{"formula": "ordered LaIn0.5Ga0.5", "sg": "P4/mmm", "case": "(110)-oriented surface, 5.4-Å-thick slab", "xc": "DFT-r2SCAN", "mean distance to the nearest neighbour [Å]": 3.296, "distance between the film's outermost nuclei [Å]": 3.197, "shortest distance between two atoms [Å]": 3.261}
{"formula": "PtPdNi2", "case": "slab model of the (11-20) surface, around 8 angstroms thick, outermost palladium swapped out for zinc", "xc": "DFT-PBEsol", "mean distance to the nearest neighbour [Å]": 2.484, "height between the outermost atoms [Å]": 6.622, "distance from a replaced site to the nearest atom of the rest of the film [Å]": 2.531}
{"formula": "Au2Ag7Ga2", "sg": "C2/m", "case": "(110)-oriented surface, 9.3-Å-thick slab", "xc": "DFT-PBEsol", "mean distance to the nearest neighbour [Å]": 2.658, "distance between the film's outermost nuclei [Å]": 7.962, "shortest distance between two atoms [Å]": 2.607}
{"formula": "RuCuAl4", "case": "(100) film, about 12 Å thick, with Ni for the outermost Al", "xc": "DFT-PBEsol", "mean distance to the nearest neighbour [Å]": 2.368, "height between the outermost atoms [Å]": 8.983, "distance from a replaced site to the nearest atom of the rest of the film [Å]": 2.262}
{"formula": "RhNbO4", "sg": "P2/c", "case": "(001)-oriented surface, 12.8-Å-thick slab", "xc": "DFT-HSE06", "mean distance to the nearest neighbour [Å]": 1.915, "distance between the film's outermost nuclei [Å]": 11.91, "shortest distance between two atoms [Å]": 1.813}
{"formula": "Au8ZnAl2", "sg": "P-1", "case": "(001)-oriented surface, 19.8-Å-thick slab", "xc": "DFT-PBEsol", "mean distance to the nearest neighbour [Å]": 2.605, "distance between the film's outermost nuclei [Å]": 17.77, "shortest distance between two atoms [Å]": 2.518}
{"formula": "Ti4Ir3", "sg": "P63/m", "case": "(10-10)-oriented surface, 12.9-Å-thick slab", "xc": "DFT-r2SCAN", "mean distance to the nearest neighbour [Å]": 2.535, "distance between the film's outermost nuclei [Å]": 12.38, "shortest distance between two atoms [Å]": 2.449}
{"formula": "Tl2ReBr6", "sg": "C2/m", "case": "sheet, 2 layers", "xc": "r2SCAN+rVV10", "remark": "not the ground state", "mean distance to the nearest neighbour [Å]": 2.689, "height between the outermost atoms [Å]": 9.019, "mean spacing of the layers [Å]": 6.089}
{"formula": "Y2PdGa2", "sg": "C2/m", "case": "(010)-oriented surface, 6.4-Å-thick slab", "xc": "DFT-r2SCAN", "mean distance to the nearest neighbour [Å]": 2.711, "distance between the film's outermost nuclei [Å]": 4.698, "shortest distance between two atoms [Å]": 2.489}
{"formula": "MnAl5", "sg": "P6322", "case": "(10-10) surface, 4.1 Å film", "xc": "DFT-PBEsol", "mean distance to the nearest neighbour [Å]": 2.540, "distance between the film's outermost nuclei [Å]": 3.240, "shortest distance between two atoms [Å]": 2.517}
{"formula": "Cs2Tl3Cl5", "sg": "C2/m", "case": "(100)-oriented surface, 6.7-Å-thick slab", "xc": "DFT-HSE06", "mean distance to the nearest neighbour [Å]": 3.077, "distance between the film's outermost nuclei [Å]": 5.655, "shortest distance between two atoms [Å]": 2.897}
{"formula": "ordered Cd0.5Hg0.5S0.25Se0.75", "sg": "P3m1", "case": "(11-20)-oriented surface, 4.3-Å-thick slab", "xc": "DFT-r2SCAN", "mean distance to the nearest neighbour [Å]": 2.529, "distance between the film's outermost nuclei [Å]": 2.671, "shortest distance between two atoms [Å]": 2.450}
{"formula": "YCu3P2", "sg": "C2/m", "case": "(001)-oriented surface, 19.0-Å-thick slab", "xc": "DFT-PBEsol", "mean distance to the nearest neighbour [Å]": 2.392, "distance between the film's outermost nuclei [Å]": 17.48, "shortest distance between two atoms [Å]": 2.256}
{"formula": "Sr2Ag2In", "sg": "C2/c", "case": "(100) surface, 10.2 Å film", "xc": "DFT-r2SCAN", "mean distance to the nearest neighbour [Å]": 2.982, "distance between the film's outermost nuclei [Å]": 8.381, "shortest distance between two atoms [Å]": 2.821}
{"formula": "RhBi4", "sg": "P4/nbm", "case": "(110)-oriented surface, 19.9-Å-thick slab", "xc": "DFT-r2SCAN", "mean distance to the nearest neighbour [Å]": 2.819, "distance between the film's outermost nuclei [Å]": 18.88, "shortest distance between two atoms [Å]": 2.743}
{"formula": "ZrTaC2", "sg": "P4/nmm", "case": "(001)-oriented surface, 9.1-Å-thick slab", "xc": "DFT-r2SCAN", "mean distance to the nearest neighbour [Å]": 2.220, "distance between the film's outermost nuclei [Å]": 6.710, "shortest distance between two atoms [Å]": 2.206}
{"formula": "ThFe2Ge2", "sg": "I4/mmm", "case": "(101)-oriented surface, 7.5-Å-thick slab", "xc": "DFT-r2SCAN", "remark": "doubtful: the cells may be in different spin or electronic states, so their differences needn't come from the stated change", "mean distance to the nearest neighbour [Å]": 2.342, "distance between the film's outermost nuclei [Å]": 6.784, "shortest distance between two atoms [Å]": 2.251}
{"formula": "Sc3MnC3", "sg": "Cmcm", "case": "(001)-oriented surface, 7.0-Å-thick slab", "xc": "DFT-r2SCAN", "mean distance to the nearest neighbour [Å]": 1.986, "distance between the film's outermost nuclei [Å]": 4.792, "shortest distance between two atoms [Å]": 1.760}
{"formula": "SrPtZn", "sg": "P-6m2", "case": "(11-20)-oriented surface, 6.5-Å-thick slab", "xc": "DFT-r2SCAN", "mean distance to the nearest neighbour [Å]": 2.694, "distance between the film's outermost nuclei [Å]": 4.275, "shortest distance between two atoms [Å]": 2.416}
{"formula": "ordered Hg0.2Zn0.8Se0.2Te0.8", "sg": "R3m", "case": "(11-20)-oriented surface, 6.4-Å-thick slab", "xc": "DFT-HSE06", "mean distance to the nearest neighbour [Å]": 2.575, "distance between the film's outermost nuclei [Å]": 5.087, "shortest distance between two atoms [Å]": 2.397}
{"formula": "In2MnZr2S6", "sg": "C2/m", "case": "(010)-oriented surface, 16.3-Å-thick slab", "xc": "DFT-HSE06", "remark": "not the ground state", "mean distance to the nearest neighbour [Å]": 2.590, "distance between the film's outermost nuclei [Å]": 16.34, "shortest distance between two atoms [Å]": 2.387}
{"formula": "Fe3Ni2", "sg": "Pmna", "case": "(100)-oriented surface, 8.0-Å-thick slab", "xc": "DFT-r2SCAN", "mean distance to the nearest neighbour [Å]": 2.381, "distance between the film's outermost nuclei [Å]": 6.217, "shortest distance between two atoms [Å]": 2.313}
{"formula": "KLi2F3", "sg": "I4/mmm", "case": "(100)-oriented surface, 9.4-Å-thick slab", "xc": "DFT-HSE06", "mean distance to the nearest neighbour [Å]": 2.007, "distance between the film's outermost nuclei [Å]": 7.728, "shortest distance between two atoms [Å]": 1.802}
{"formula": "Na4InBr5", "sg": "I4/m", "case": "(100)-oriented surface, 4.8-Å-thick slab", "xc": "DFT-HSE06", "mean distance to the nearest neighbour [Å]": 2.877, "distance between the film's outermost nuclei [Å]": 4.109, "shortest distance between two atoms [Å]": 2.791}